Simulation summary

crystal	symmetry	system	theory	result
AlAs6Ga3In2	P3m1	-	DFT-r2SCAN	V/N 25 Å³ per atom
CoFe2Pt	Amm2	ε_[001] = +3%, uniaxial	DFT-r2SCAN	DOS near E_F (about ±0.4 eV) 0.697 states/eV per atom; spin polarization near E_F -64.94 %; largest on-site spin moment 3.200 μB